Simulation summary

| formula | space group | theory | remark | highest optical phonon frequency at Γ [cm⁻¹] |
|---|---|---|---|---|
| Au1 Sb1 Sn1 | P3m1, no. 156 | r²SCAN | without LO-TO splitting | 127 |